Relaxed structures from a DFT study of these cases:
- an O vacancy with added F near the interface of amorphous HfO2 on amorphous SiO2 (model 2)
- an O vacancy near the interface of amorphous HfO2 on amorphous SiO2 (model 2)

They can include metastable forms and reference structures, such as a clean host or a free molecule. Learned potentials proposed many of the starting structures, and made any amorphous part.

A periodic cell (FHf40O149Si35, charge +1), relaxed in r2SCAN:
225
Lattice="11 0 0 0 11 0 0 0 24.807" pbc="T T T"
O 3.101 1.673 0.052
Hf 7.687 1.745 0.331
O 7.235 8.056 0.471
O 4.951 9.399 0.457
O 2.413 9.88 0.477
Hf 1.385 0.707 0.684
O 0.747 7.628 0.685
O 8.685 3.323 1.054
Hf 6.657 4.53 1.051
O 5.325 6.159 1.13
Hf 8.644 9.249 1.272
O 4.581 3.812 1.458
Hf 10.528 4.154 1.469
Hf 3.379 5.509 1.627
O 8.236 0.18 1.719
Hf 4.505 1.828 1.663
O 0.263 2.17 1.656
Hf 5.391 8.027 1.825
O 3.365 7.72 1.959
O 6.521 2.15 2.067
O 1.558 4.445 2.15
Hf 1.531 8.656 2.144
O 0.63 10.617 2.239
O 9.901 8.472 2.5
O 2.724 1.216 2.623
O 7.385 5.241 2.673
O 5.069 0.229 2.91
O 6.821 9.18 2.851
O 10.243 5.436 2.989
Hf 7.039 0.326 3.341
Hf 0.658 1.327 3.552
O 1.148 7.2 3.585
O 3.258 5.621 3.67
O 5.406 7.151 3.923
Hf 1.256 5.123 4.007
Hf 10.105 7.248 4.023
O 2.275 9.589 4.163
Hf 3.604 0.134 4.339
O 10.983 3.128 4.372
Hf 7.188 5.46 4.565
O 7.534 1.699 4.724
O 10.214 0.679 4.828
O 8.242 7.236 4.835
O 7.901 10.079 4.91
O 5.494 4.374 5.001
Hf 6.484 8.543 4.993
O 1.972 1.273 5.074
O 4.453 1.854 5.063
O 10.716 8.814 5.284
O 4.987 9.935 5.276
O 8.109 3.997 5.434
Hf 4.247 5.964 5.408
O 10.96 5.913 5.483
O 2.414 4.499 5.649
Hf 9.443 2.505 5.669
Hf 1.652 8.909 5.947
Hf 6.171 2.635 5.951
Hf 9.45 10.267 6.142
Hf 2.905 2.699 6.213
O 6.257 6.581 6.157
O 3.03 7.433 6.224
O 2.858 10.364 6.826
O 6.422 8.858 7.024
O 6.004 0.867 7.074
O 8.868 0.962 7.136
O 10.082 3.643 7.231
O 4.529 3.095 7.27
Hf 0.061 5.475 7.372
O 0.361 10.121 7.449
Hf 4.923 10.167 7.502
O 9.017 8.797 7.62
O 4.379 5.644 7.673
Hf 7.491 7.235 7.741
O 1.864 2.139 7.803
O 7.151 3.166 7.761
O 0.946 7.462 7.775
O 9.253 6.152 7.938
O 1.838 4.96 8.254
Hf 2.952 6.795 8.336
Hf 1.791 0.197 8.572
Hf 7.282 1.189 8.688
Hf 5.288 4.082 8.849
O 3.925 8.599 8.774
Hf 10.614 8.69 8.837
Hf 8.711 4.213 8.9
O 6.975 5.403 8.879
O 3.684 0.453 9.081
O 6.256 10.428 9.072
Hf 1.473 3.379 9.531
O 10.697 4.593 9.483
O 7.107 7.872 9.532
O 8.844 2.304 9.627
O 5.859 2.271 9.734
O 0.595 1.464 9.778
O 3.48 3.396 10.031
O 1.557 9.502 9.956
O 10.092 10.072 10.281
O 2.863 6.745 10.403
O 10.666 7.42 10.448
O 5.122 5.253 10.54
O 7.806 0.262 10.762
Hf 4.378 1.346 10.845
Hf 3.411 8.699 10.796
Hf 6.463 9.353 10.769
Hf 9.954 1.107 10.921
O 8.651 5.207 10.862
Hf 6.804 6.301 10.979
O 1.451 4.533 11.244
O 4.619 10.3 11.195
O 5.216 7.854 11.275
Hf 10.605 5.503 11.351
F 10.386 2.999 11.678
Hf 3.405 5.006 11.67
O 2.659 1.613 11.845
Hf 0.161 9.035 11.833
O 7.838 7.996 11.855
O 0.392 0.294 12.287
Si 7.239 0.632 12.265
O 5.853 1.365 12.273
O 2.126 9.019 12.61
O 8.609 1.392 12.774
O 0.248 7.06 12.789
O 4.63 3.965 12.898
O 6.491 5.813 12.855
O 7.093 10.103 12.869
Si 1.625 1.141 12.985
O 9.675 9.373 13.085
Si 8.17 8.845 13.184
O 2.598 5.918 13.294
O 7.324 3.501 13.51
Si 5.998 4.477 13.588
O 0.104 4.837 13.671
O 1.062 2.383 13.85
Si 1.131 6.172 13.864
O 2.394 0.185 14.044
Si 8.227 2.341 14.098
Si 2.372 9.587 14.156
Si 0.105 3.443 14.564
O 7.803 8.151 14.567
O 9.608 2.841 14.728
O 3.773 9.002 14.659
O 7.301 1.235 14.845
O 5.849 4.69 15.193
O 1.15 9.208 15.161
O 1.144 6.679 15.402
O 8.244 5.822 15.733
O 5.975 10.068 15.661
Si 6.21 0.637 15.893
O 4.74 1.346 15.894
Si 8.43 7.441 15.883
O 0.67 3.912 15.996
O 9.947 7.927 15.967
Si 4.716 9.081 15.963
Si 0.54 8.023 16.107
Si 7.019 4.884 16.288
O 5.24 7.602 16.294
O 7.574 3.448 16.805
O 2.628 2.54 16.903
O 7.631 7.886 17.227
O 3.872 9.596 17.236
O 6.849 0.964 17.344
Si 4.077 1.961 17.264
Si 1.349 3.402 17.371
O 6.373 5.607 17.575
Si 6.183 7.199 17.555
O 0.847 8.238 17.682
Si 6.764 2.506 17.864
O 5.203 2.979 17.854
O 0.158 2.629 18.181
O 3.865 0.881 18.445
O 1.925 4.529 18.401
Si 3.595 10.319 18.66
O 5.509 7.628 18.912
Si 0.807 9.087 19.089
O 2.081 10.056 19.083
O 10.543 10.097 19.233
O 7.418 2.508 19.31
O 9.582 4.369 19.519
Si 10.581 3.075 19.639
O 4.531 9.8 19.868
Si 2.061 4.437 20.03
O 8.152 10.986 20.092
Si 5.17 8.384 20.278
Si 8.152 1.565 20.395
O 9.739 1.928 20.382
O 0.808 8.156 20.415
O 9 8.519 20.445
Si 9.447 10.055 20.425
O 0.881 3.435 20.54
O 3.498 3.876 20.513
O 7.81 6.262 20.493
O 1.837 5.87 20.69
Si 9.034 5.23 20.789
O 6.524 8.597 21.109
O 4.212 7.437 21.158
Si 7.87 7.719 21.227
O 10.27 6.122 21.264
Si 0.709 6.824 21.333
O 5.928 4.122 21.63
O 7.388 1.919 21.771
Si 4.343 3.973 21.888
O 10.002 10.426 21.899
O 8.529 4.249 21.979
Si 7.191 3.424 22.363
O 4.164 2.513 22.643
O 3.893 5.329 22.682
Si 4.28 6.926 22.697
O 8.22 7.572 22.807
O 0.959 7.033 22.91
O 3.861 10.764 23.23
O 5.771 6.995 23.292
O 3.454 8.083 23.515
Si 9.972 10.825 23.46
Si 4.204 1.288 23.684
O 8.817 0.902 23.813
O 0.391 0.488 23.857
O 6.888 3.259 23.953
Si 7.227 7.046 23.97
Si 3.676 9.491 24.294
Si 0.977 6.43 24.427
O 9.657 9.581 24.466
O 7.654 5.644 24.579
O 5.508 1.228 24.694
O 10.884 5.242 24.703
O 2.429 5.798 24.765

A periodic cell (FHf40O149Si35, net moment 1 μB), relaxed in r2SCAN:
225
Lattice="11 0 0 0 11 0 0 0 24.807" pbc="T T T"
Hf 7.728 1.749 0.319
O 4.979 9.359 0.436
O 7.275 8.008 0.497
O 2.441 9.886 0.46
Hf 1.407 0.723 0.673
O 0.758 7.659 0.696
O 8.737 3.311 1.008
Hf 6.622 4.489 1.04
O 5.334 6.166 1.147
Hf 8.626 9.26 1.324
O 4.529 3.837 1.393
Hf 10.54 4.186 1.455
Hf 4.511 1.857 1.605
O 0.292 2.205 1.628
Hf 3.375 5.547 1.621
O 8.246 0.226 1.728
Hf 5.422 8.03 1.856
O 6.511 2.271 1.982
O 3.382 7.75 1.964
O 1.565 4.483 2.14
Hf 1.545 8.691 2.158
O 0.663 10.66 2.233
O 9.973 8.546 2.497
O 2.743 1.265 2.574
O 7.395 5.185 2.628
O 6.879 9.221 2.807
O 5.099 0.291 2.864
O 10.265 5.476 2.964
Hf 7.048 0.339 3.354
Hf 0.669 1.384 3.533
O 1.174 7.242 3.598
O 3.265 5.644 3.661
O 5.43 7.164 3.92
Hf 1.267 5.155 4.006
Hf 10.112 7.282 4.004
O 2.277 9.638 4.154
Hf 3.626 0.183 4.293
O 0.001 3.192 4.363
Hf 7.155 5.507 4.501
O 8.23 7.238 4.624
O 7.549 1.767 4.681
O 10.195 0.755 4.771
O 7.866 10.153 4.922
O 1.986 1.314 5.044
O 5.468 4.394 4.981
O 4.461 1.886 5.066
Hf 6.503 8.568 5.09
O 10.674 8.848 5.314
O 4.979 10.048 5.259
O 8.073 4.052 5.411
Hf 4.269 6.011 5.393
O 10.962 5.958 5.476
Hf 9.425 2.591 5.638
O 2.412 4.519 5.642
Hf 6.184 2.687 5.944
Hf 1.643 8.939 5.937
O 6.285 6.605 6.123
Hf 9.438 10.363 6.118
Hf 2.913 2.726 6.216
O 3.046 7.481 6.201
O 2.767 10.377 6.875
O 6.063 0.92 7.043
O 8.919 1.106 7.107
O 6.135 8.863 7.13
O 9.971 3.829 7.221
O 4.538 3.145 7.271
Hf 0.067 5.58 7.375
O 0.298 10.112 7.486
Hf 4.827 10.299 7.495
O 8.833 9.074 7.627
O 4.404 5.71 7.651
Hf 7.458 7.406 7.684
O 1 7.545 7.731
O 1.815 2.173 7.779
O 7.159 3.258 7.771
O 9.445 6.595 8.041
O 1.833 5.037 8.234
Hf 2.983 6.871 8.32
Hf 1.704 0.194 8.642
Hf 7.285 1.242 8.704
Hf 10.451 8.578 8.675
Hf 5.347 4.174 8.809
O 3.881 8.651 8.814
Hf 8.725 4.251 8.931
O 7.057 5.528 8.85
O 3.613 0.566 9.036
O 6.039 10.632 9.126
Hf 1.497 3.419 9.469
O 10.709 4.627 9.469
O 7.114 8.065 9.517
O 5.875 2.371 9.726
O 8.83 2.425 9.731
O 0.503 1.555 9.77
O 3.487 3.493 9.977
O 1.71 9.653 10.107
O 10.24 10 10.164
O 8.025 0.114 10.373
O 2.888 6.748 10.401
O 10.809 7.469 10.393
O 5.169 5.343 10.496
Hf 9.841 0.893 10.8
Hf 4.42 1.354 10.763
O 8.717 5.363 10.85
Hf 3.5 8.707 10.839
Hf 6.549 9.588 10.757
Hf 6.832 6.474 10.911
O 4.593 10.352 11.225
O 1.417 4.505 11.255
Hf 10.67 5.662 11.273
O 5.328 7.961 11.298
Hf 3.439 5.015 11.588
Hf 0.295 9.064 11.732
O 2.697 1.662 11.775
O 7.974 8.057 11.791
F 9.909 3.291 12.037
O 0.373 0.4 12.225
O 5.927 1.29 12.157
O 8.617 1.325 12.711
O 2.167 9.04 12.661
O 4.725 3.982 12.782
O 6.539 5.923 12.813
O 0.341 7.125 12.755
Si 1.646 1.198 12.898
O 7.202 10.106 12.865
O 9.798 9.441 13.008
Si 7.068 0.726 13.054
O 7.439 3.557 13.082
Si 8.316 8.861 13.125
Si 8.837 2.875 13.208
O 2.715 5.977 13.236
Si 6.108 4.515 13.413
O 0.265 4.949 13.741
O 1.129 2.472 13.767
Si 1.268 6.277 13.825
O 2.381 0.251 13.994
Si 2.339 9.661 14.18
O 9.692 3.055 14.541
O 7.963 8.143 14.508
O 6.919 1.054 14.614
Si 0.258 3.543 14.566
O 3.702 9.033 14.735
O 6.077 4.496 15.035
O 1.105 9.338 15.198
O 1.3 6.815 15.358
O 8.347 5.775 15.667
Si 8.494 7.398 15.839
O 5.944 9.888 15.772
Si 6.1 0.478 15.876
O 4.612 1.121 15.989
O 0.756 3.878 16.047
O 10.008 7.864 16.035
Si 4.629 8.979 16.041
Si 0.595 8.083 16.11
Si 7.153 4.786 16.197
O 5.12 7.478 16.316
O 7.714 3.398 16.803
O 2.653 2.467 17.041
O 7.595 7.809 17.128
O 6.935 0.908 17.186
O 3.815 9.51 17.326
Si 4.098 1.857 17.351
Si 1.379 3.359 17.442
O 6.402 5.504 17.435
Si 6.174 7.087 17.49
O 0.926 8.277 17.684
Si 6.856 2.424 17.77
O 5.286 2.88 17.773
O 0.174 2.581 18.215
O 1.918 4.514 18.454
O 3.954 0.813 18.574
Si 3.607 10.255 18.747
O 5.575 7.496 18.896
Si 0.831 9.081 19.11
O 7.461 2.382 19.237
O 2.085 10.078 19.188
O 10.546 10.061 19.242
O 9.604 4.314 19.535
Si 10.594 3.018 19.674
O 4.55 9.66 19.902
Si 2.066 4.406 20.083
O 8.16 10.912 20.113
Si 5.214 8.246 20.265
Si 8.16 1.497 20.382
O 9.748 1.867 20.401
O 0.823 8.106 20.4
Si 9.463 9.996 20.448
O 3.516 3.854 20.523
O 7.84 6.201 20.505
O 9.036 8.455 20.459
O 0.894 3.385 20.577
Si 9.062 5.174 20.807
O 1.851 5.827 20.765
O 4.265 7.295 21.147
O 6.555 8.514 21.095
Si 7.906 7.654 21.246
O 10.293 6.071 21.281
Si 0.714 6.806 21.357
O 5.959 4.106 21.597
O 7.365 1.884 21.726
Si 4.381 3.936 21.89
O 10.026 10.369 21.913
O 8.562 4.181 21.984
Si 7.202 3.383 22.346
O 4.22 2.456 22.596
O 3.939 5.265 22.729
Si 4.311 6.872 22.718
O 8.247 7.527 22.824
O 0.939 7.084 22.92
O 3.889 10.721 23.2
O 5.796 6.982 23.31
O 3.476 8.061 23.477
Si 9.97 10.811 23.468
Si 4.237 1.24 23.653
O 8.829 0.918 23.758
O 0.394 0.464 23.86
O 6.883 3.223 23.924
Si 7.253 7.008 23.996
Si 3.699 9.462 24.283
Si 0.978 6.47 24.435
O 9.609 9.598 24.487
O 7.653 5.587 24.561
O 5.526 1.186 24.671
O 10.887 5.278 24.688
O 2.434 5.838 24.746
O 3.118 1.663 24.796

A periodic cell (FHf40O149Si35, charge +1), relaxed in r2SCAN:
225
Lattice="11 0 0 0 11 0 0 0 24.807" pbc="T T T"
O 3.134 1.668 0.025
Hf 7.718 1.758 0.3
O 4.974 9.386 0.445
O 7.252 8.051 0.478
O 2.441 9.879 0.453
Hf 1.414 0.714 0.648
O 0.775 7.638 0.673
O 8.723 3.322 1.042
Hf 6.679 4.512 1.087
O 5.363 6.164 1.181
Hf 8.66 9.26 1.259
O 4.587 3.82 1.447
Hf 10.557 4.167 1.462
Hf 4.531 1.837 1.635
O 0.312 2.188 1.621
Hf 3.407 5.525 1.629
O 8.25 0.194 1.697
Hf 5.416 8.045 1.836
O 6.545 2.192 2.029
O 3.394 7.738 1.969
O 1.59 4.468 2.149
Hf 1.554 8.679 2.122
O 0.66 10.64 2.209
O 9.956 8.516 2.47
O 2.756 1.226 2.605
O 7.405 5.204 2.715
O 5.105 0.271 2.913
O 6.839 9.206 2.857
O 10.28 5.477 2.965
Hf 7.073 0.35 3.328
Hf 0.702 1.348 3.515
O 1.188 7.234 3.584
O 3.293 5.629 3.682
Hf 1.283 5.157 3.998
O 5.438 7.171 3.978
Hf 10.135 7.288 3.991
O 2.285 9.641 4.142
Hf 3.628 0.174 4.336
O 10.995 3.153 4.311
Hf 7.232 5.505 4.597
O 7.573 1.753 4.687
O 8.262 7.295 4.74
O 10.248 0.696 4.796
O 7.927 10.128 4.913
O 5.531 4.428 5.037
Hf 6.527 8.584 5.021
O 1.998 1.34 5.054
O 4.474 1.902 5.055
O 10.731 8.844 5.275
O 4.998 9.954 5.262
O 8.158 4.035 5.449
Hf 4.286 6.012 5.408
O 10.973 5.95 5.461
Hf 9.472 2.522 5.601
O 2.404 4.548 5.675
Hf 6.189 2.655 5.941
Hf 1.675 8.944 5.92
Hf 9.489 10.315 6.143
Hf 2.931 2.75 6.217
O 6.364 6.635 6.229
O 3.053 7.468 6.214
O 2.854 10.42 6.79
O 6.036 0.899 7.045
O 6.46 8.948 7.045
O 8.906 1.035 7.107
O 10.14 3.679 7.185
O 4.556 3.143 7.278
Hf 0.09 5.543 7.342
O 0.364 10.14 7.432
Hf 4.898 10.217 7.492
O 9.043 8.845 7.634
O 7.14 3.266 7.734
O 4.433 5.686 7.674
O 1.865 2.198 7.79
Hf 7.533 7.369 7.832
O 0.98 7.479 7.757
O 9.277 6.203 7.896
O 1.813 4.995 8.295
Hf 2.984 6.826 8.337
Hf 1.751 0.248 8.559
Hf 7.287 1.205 8.71
Hf 8.763 4.159 8.714
O 3.941 8.623 8.732
Hf 10.662 8.68 8.844
Hf 5.329 4.124 8.869
O 3.637 0.502 9.064
O 6.084 10.554 9.104
O 7.193 5.415 9.235
Hf 1.468 3.389 9.523
O 10.61 4.632 9.584
O 7.09 8.054 9.579
O 0.526 1.497 9.726
O 5.873 2.331 9.719
O 8.828 2.414 9.657
O 1.589 9.519 9.893
O 3.5 3.434 9.975
O 10.185 10 10.292
O 8.018 0.137 10.359
O 2.822 6.818 10.387
O 5.047 5.4 10.466
O 10.65 7.423 10.475
Hf 4.369 1.402 10.814
Hf 3.417 8.777 10.758
Hf 6.535 9.667 10.835
Hf 9.838 0.974 10.85
Hf 6.617 6.553 11.057
O 4.577 10.366 11.214
O 1.506 4.519 11.26
O 5.227 7.988 11.288
Hf 10.794 5.591 11.448
Hf 3.437 5.055 11.644
O 2.607 1.67 11.776
F 10.372 2.869 11.812
O 7.812 8.101 11.911
Hf 0.22 9.078 11.854
O 9.021 4.81 11.953
O 5.859 1.295 12.156
O 0.387 0.289 12.252
O 8.576 1.615 12.516
O 2.185 9.095 12.582
Si 8.823 3.351 12.799
O 4.593 3.907 12.812
O 0.435 7.15 12.813
Si 1.607 1.168 12.941
O 6.331 5.874 12.869
O 7.29 10.295 12.855
Si 7.122 0.97 13.036
O 7.219 3.447 13.089
O 9.761 9.365 13.124
O 2.841 6.12 13.247
Si 8.227 8.947 13.216
Si 5.976 4.428 13.476
O 0.504 4.934 13.659
O 1.057 2.372 13.868
Si 1.391 6.314 13.874
O 2.429 0.237 13.99
Si 2.372 9.648 14.143
O 9.611 3.354 14.228
Si 0.19 3.558 14.5
O 6.95 1.146 14.616
O 7.848 8.232 14.588
O 3.711 8.983 14.699
O 5.958 4.473 15.092
O 1.103 9.289 15.109
O 1.352 6.79 15.416
O 8.239 5.803 15.624
O 5.919 9.955 15.707
Si 6.085 0.545 15.831
Si 8.456 7.409 15.846
O 4.593 1.187 15.924
O 10.004 7.811 15.939
O 0.594 3.871 16.022
Si 4.645 9.005 16.01
Si 0.581 8.075 16.082
Si 7.084 4.795 16.207
O 5.176 7.524 16.311
O 7.671 3.423 16.824
O 2.593 2.505 16.944
O 6.874 0.934 17.184
O 7.635 7.811 17.19
Si 4.041 1.9 17.283
O 3.804 9.531 17.282
Si 1.301 3.359 17.385
O 6.373 5.528 17.461
Si 6.189 7.116 17.515
O 0.866 8.315 17.654
Si 6.794 2.447 17.775
O 5.224 2.911 17.757
O 0.129 2.569 18.2
O 1.868 4.499 18.407
O 3.87 0.847 18.499
Si 3.587 10.283 18.701
O 5.568 7.536 18.907
Si 0.804 9.094 19.096
O 2.078 10.06 19.17
O 10.527 10.086 19.233
O 7.378 2.394 19.255
O 9.572 4.33 19.526
Si 10.557 3.027 19.654
O 4.555 9.724 19.86
Si 2.035 4.398 20.033
O 8.127 10.93 20.116
Si 5.201 8.309 20.258
Si 8.114 1.516 20.38
O 9.7 1.889 20.39
O 0.794 8.115 20.386
Si 9.44 10.024 20.43
O 3.483 3.846 20.498
O 7.819 6.229 20.5
O 9.017 8.483 20.462
O 0.861 3.392 20.552
O 1.831 5.832 20.697
Si 9.04 5.196 20.796
O 4.243 7.365 21.145
O 6.534 8.549 21.115
Si 7.883 7.681 21.239
O 10.275 6.084 21.281
Si 0.708 6.8 21.326
O 5.928 4.118 21.606
O 7.349 1.901 21.751
Si 4.344 3.952 21.864
O 10.021 10.403 21.89
O 8.531 4.216 21.984
Si 7.18 3.408 22.347
O 4.19 2.486 22.612
O 3.892 5.293 22.68
Si 4.299 6.887 22.694
O 8.228 7.538 22.821
O 0.976 7.036 22.898
O 3.892 10.747 23.21
O 5.782 6.938 23.318
Si 9.992 10.828 23.44
O 3.485 8.071 23.49
Si 4.238 1.269 23.661
O 0.415 0.484 23.83
O 8.846 0.918 23.78
O 6.892 3.261 23.942
Si 7.241 7.018 23.991
Si 3.704 9.477 24.273
Si 1.009 6.439 24.416
O 9.666 9.594 24.455
O 7.685 5.634 24.624
O 5.537 1.212 24.677
O 10.923 5.245 24.695
O 2.466 5.821 24.763

A periodic cell (FHf40O149Si35, charge +1), relaxed in r2SCAN:
225
Lattice="11 0 0 0 11 0 0 0 24.807" pbc="T T T"
O 3.122 1.666 0.015
Hf 7.713 1.764 0.313
O 4.957 9.386 0.443
O 7.247 8.043 0.491
O 2.423 9.884 0.457
Hf 1.403 0.724 0.672
O 0.738 7.657 0.717
O 8.711 3.331 1.05
Hf 6.651 4.515 1.084
O 5.328 6.164 1.153
Hf 8.627 9.273 1.287
O 4.551 3.835 1.442
Hf 10.528 4.196 1.474
Hf 4.516 1.856 1.623
O 0.285 2.209 1.636
Hf 3.372 5.537 1.63
O 8.233 0.218 1.718
Hf 5.402 8.037 1.83
O 6.525 2.242 2.021
O 3.371 7.746 1.965
O 1.552 4.487 2.161
Hf 1.548 8.692 2.158
O 0.652 10.655 2.238
O 9.889 8.522 2.519
O 2.739 1.255 2.593
O 7.395 5.264 2.679
O 5.096 0.301 2.898
O 6.817 9.224 2.85
O 10.247 5.488 2.995
Hf 7.055 0.378 3.346
Hf 0.664 1.389 3.528
O 1.149 7.254 3.618
O 3.254 5.657 3.674
O 5.416 7.185 3.92
Hf 1.254 5.164 4.021
Hf 10.099 7.295 4.034
O 2.287 9.636 4.154
Hf 3.606 0.194 4.302
O 10.999 3.195 4.377
Hf 7.173 5.524 4.563
O 7.551 1.778 4.704
O 10.189 0.76 4.767
O 8.236 7.294 4.846
O 7.871 10.148 4.917
O 5.495 4.415 5.007
Hf 6.454 8.604 5.004
O 1.975 1.319 5.053
O 4.456 1.884 5.083
O 10.706 8.875 5.287
O 4.958 9.991 5.255
O 8.099 4.069 5.437
Hf 4.245 5.996 5.41
O 10.956 5.957 5.501
Hf 9.431 2.589 5.652
O 2.418 4.527 5.657
Hf 1.657 8.94 5.936
Hf 6.177 2.674 5.968
Hf 9.458 10.367 6.105
Hf 2.905 2.724 6.23
O 6.248 6.644 6.155
O 3.058 7.481 6.214
O 2.8 10.382 6.863
O 6.33 8.909 7.04
O 6.045 0.9 7.051
O 8.919 1.077 7.119
O 9.992 3.791 7.243
O 4.535 3.137 7.279
Hf 0.072 5.545 7.392
O 8.884 8.952 7.526
O 0.316 10.099 7.483
Hf 4.863 10.244 7.506
O 4.395 5.685 7.666
Hf 7.47 7.34 7.735
O 0.999 7.522 7.736
O 1.832 2.16 7.798
O 7.162 3.238 7.779
O 9.423 6.51 8.072
O 1.837 5.015 8.255
Hf 2.984 6.851 8.335
Hf 1.727 0.182 8.642
Hf 7.293 1.218 8.71
Hf 10.472 8.559 8.676
Hf 5.337 4.147 8.83
O 7.051 5.51 8.847
O 3.941 8.625 8.791
O 3.642 0.532 9.042
Hf 8.735 4.234 8.95
O 6.081 10.569 9.107
Hf 1.504 3.395 9.499
O 10.715 4.592 9.498
O 7.134 8.034 9.508
O 5.879 2.339 9.729
O 8.834 2.401 9.735
O 0.513 1.529 9.774
O 3.503 3.474 9.99
O 1.724 9.613 10.078
O 10.247 9.977 10.152
O 8.031 0.092 10.377
O 2.904 6.745 10.404
O 10.812 7.443 10.393
O 5.178 5.323 10.512
Hf 9.847 0.872 10.806
Hf 4.421 1.347 10.783
Hf 3.512 8.701 10.839
Hf 6.561 9.571 10.776
O 8.716 5.349 10.856
Hf 6.834 6.447 10.947
O 4.619 10.339 11.22
O 1.435 4.499 11.267
Hf 10.677 5.64 11.297
O 5.338 7.944 11.287
Hf 3.448 5.007 11.613
Hf 0.304 9.044 11.736
O 2.683 1.651 11.765
O 7.961 8.053 11.794
F 9.91 3.281 12.035
O 0.378 0.37 12.221
O 5.924 1.281 12.169
O 2.186 9.034 12.647
O 8.618 1.316 12.71
O 4.725 3.965 12.8
O 6.529 5.909 12.834
O 0.353 7.117 12.758
Si 1.642 1.183 12.9
O 7.205 10.1 12.87
O 9.798 9.423 12.993
Si 7.069 0.721 13.069
O 7.439 3.549 13.07
Si 8.315 8.852 13.133
Si 8.837 2.867 13.21
O 2.722 5.977 13.244
Si 6.109 4.493 13.436
O 0.273 4.939 13.73
O 1.117 2.456 13.761
Si 1.274 6.269 13.838
O 2.392 0.24 13.986
Si 2.354 9.649 14.177
O 9.689 3.056 14.541
O 7.963 8.129 14.508
O 6.928 1.052 14.626
Si 0.258 3.535 14.568
O 3.717 9.025 14.731
O 6.091 4.47 15.052
O 1.114 9.322 15.182
O 1.3 6.803 15.369
O 8.352 5.768 15.674
Si 8.499 7.391 15.846
O 5.949 9.892 15.778
Si 6.102 0.482 15.891
O 4.615 1.128 15.992
O 0.76 3.875 16.043
O 10.012 7.865 16.025
Si 4.635 8.98 16.048
Si 0.598 8.08 16.114
Si 7.163 4.779 16.218
O 5.128 7.479 16.323
O 7.725 3.397 16.832
O 2.649 2.467 17.047
O 7.604 7.808 17.134
O 6.934 0.911 17.202
O 3.812 9.512 17.325
Si 4.096 1.862 17.355
Si 1.376 3.362 17.447
O 6.405 5.506 17.445
Si 6.18 7.089 17.498
O 0.922 8.285 17.687
Si 6.851 2.427 17.791
O 5.282 2.888 17.776
O 0.165 2.592 18.219
O 1.914 4.52 18.457
O 3.957 0.815 18.575
Si 3.604 10.259 18.748
O 5.587 7.505 18.904
Si 0.827 9.089 19.115
O 2.08 10.086 19.187
O 10.539 10.068 19.245
O 7.435 2.388 19.266
O 9.593 4.322 19.546
Si 10.586 3.027 19.679
O 4.542 9.663 19.906
Si 2.059 4.415 20.085
O 8.152 10.923 20.134
Si 5.214 8.254 20.269
Si 8.152 1.508 20.403
O 9.739 1.878 20.411
O 0.821 8.117 20.409
O 3.508 3.861 20.53
O 7.835 6.213 20.514
O 9.032 8.468 20.474
Si 9.459 10.009 20.451
O 0.886 3.396 20.581
Si 9.057 5.187 20.815
O 1.846 5.836 20.771
O 4.266 7.297 21.15
O 6.547 8.523 21.114
O 10.288 6.084 21.291
Si 7.9 7.666 21.253
Si 0.711 6.815 21.363
O 5.949 4.119 21.614
O 7.37 1.899 21.758
Si 4.37 3.947 21.895
O 10.03 10.386 21.914
O 8.554 4.206 22.003
Si 7.196 3.404 22.358
O 4.211 2.472 22.615
O 3.92 5.272 22.739
Si 4.306 6.873 22.716
O 8.242 7.533 22.835
O 0.935 7.086 22.933
O 3.881 10.739 23.208
O 5.79 6.964 23.323
O 3.478 8.067 23.481
Si 9.983 10.823 23.464
Si 4.235 1.256 23.663
O 8.833 0.915 23.788
O 0.4 0.49 23.855
O 6.885 3.256 23.946
Si 7.246 7.018 24.001
Si 3.685 9.473 24.276
Si 0.966 6.473 24.445
O 9.649 9.598 24.485
O 7.669 5.621 24.614
O 5.529 1.205 24.683
O 10.876 5.281 24.709
O 2.421 5.841 24.77
